Computed values

According to r2SCAN meta-GGA, B-for-Si substitution at the (211) twin boundary in C11b MoSi<sub>2</sub> (solute swapped for a Si atom 2.0 Å from the plane of the boundary, one per 0.85 nm² of boundary area) (remark: not checked against measurements) has a segregation energy from a substitutional site in bulk MoSi2 (negative if bound) of -0.28 eV.
At the r2SCAN meta-GGA level, tetragonal MoSi<sub>2</sub>(110) ∥ α-quartz SiO<sub>2</sub>(0001) (O-terminated) coincidence interface with B on an Si site (1 solute per 1.59 nm², 9:7 surface unit cell match, twist angle 19°, SiO<sub>2</sub> strain 4.4% and 4%) (remark: not checked against measurements; an idealized interface, with no sites tried inside the SiO2; the partner has distorted; the solute relaxes over 1 Å off that site) shows a segregation energy from a substitutional site in bulk MoSi2 (negative if bound) (most stable site) of -1.24 eV.